Compound & Symmetry & Case & Theory & Relative total energy (P31c phase taken as zero) [meV atom⁻¹] \\
\hline
β-silicon nitride & P6$_3$/m, hexagonal & initial structure: P63/m & PET-MAD-S 1.6 (machine-learned potential) & -1.60 \\